DFT (r2SCAN) predicts that Zr2TiSnO8 in C222 has an enthalpy of mixing ΔH_mix from the I4̄m2 end members ZrTiO₄ and ZrSnO₄ of 0.761 meV per atom.